Crystal; Case; Method; Remark; Result
the gas-phase reaction Ru(EtCp)2 → Ru(EtCp) + EtCp; -; PBE0-D3(BJ); not checked against measurements; "bond dissociation enthalpy (BDE) at 298 K 571.1 kJ mol⁻¹; reaction entropy ΔSr (298 K, 1 bar) 240 J/(mol K)"
gas-phase reaction TaCl(NH2)4 → TaCl(NH2)3 + NH2; -; ωB97M-V//PBE0-D3(BJ); not checked against measurements; "bond dissociation enthalpy (BDE) at 298 K 359.0 kJ mol⁻¹; ΔGr at 298 K and 1 bar 305 kJ mol⁻¹; ΔGr at 500 K and 1 bar 269 kJ mol⁻¹; ΔGr at 700 K and 1 bar 233 kJ mol⁻¹"
gas-phase reaction Ta(O)Me3 → Ta(O)Me2 + Me; -; r²SCAN-D4//PBE0-D3(BJ); -; bond dissociation enthalpy (BDE) at 298 K 321.9 kJ mol⁻¹
the gas-phase reaction In(nPr)3 → In(nPr)2 + nPr; -; ωB97M(2)//PBE0-D3(BJ); not checked against measurements; bond dissociation enthalpy (BDE) at 298 K 254.4 kJ mol⁻¹
gas-phase reaction GeCl3(OMe) → GeCl2(OMe) + Cl; -; ωB97M-V//PBE0-D3(BJ); -; "bond dissociation enthalpy (BDE) at 298 K 377.8 kJ mol⁻¹; ΔGr at 298 K and 1 bar 334 kJ mol⁻¹; ΔGr at 500 K and 1 bar 303 kJ mol⁻¹; ΔGr at 700 K and 1 bar 273 kJ mol⁻¹"
the gas-phase reaction Zr(NMe2)3(dmp) → Zr(NMe2)3 + dmp; dmp: 3-dimethylaminopropyl; r²SCAN-D4//PBE0-D3(BJ); not checked against measurements; bond dissociation enthalpy (BDE) at 298 K 308.1 kJ mol⁻¹
gas-phase reaction TeMe(OH) → TeMe + OH; -; r²SCAN-D4//PBE0-D3(BJ); "not checked against measurements; spin-orbit coupling is treated only roughly"; bond dissociation enthalpy (BDE) at 298 K 251.9 kJ mol⁻¹
gas-phase reaction Cr(CO)5(OH2) → Cr(CO)4(OH2) + CO; -; PBE0-D3(BJ); "this method missed its lab check; a structure keeps a stray imaginary mode"; "bond dissociation enthalpy (BDE) at 298 K 145.7 kJ mol⁻¹; reaction entropy ΔSr (298 K, 1 bar) 146 J/(mol K)"